DFT results

We ran LDA on r2SCAN+rVV10 geometries on a short-circuited metal-ferroelectric-metal capacitor of P4mm KNbO₃(001) with SrO-terminated SrRuO₃(001) as the metal (17 cation planes thick, ending in NbO2, cubic perovskite SrRuO3 strained to fit the film, abrupt single-domain model) (remark: the same calculation in r2SCAN+rVV10 missed its lab check; carriers spilled into the film in r2SCAN+rVV10, so barriers and fields reflect a pinned band edge, not the interface; includes any change in the interface's bonding) and found that its ferroelectric modulation of the electron barrier height (polarisation away from minus towards the electrode) is 0.52 eV.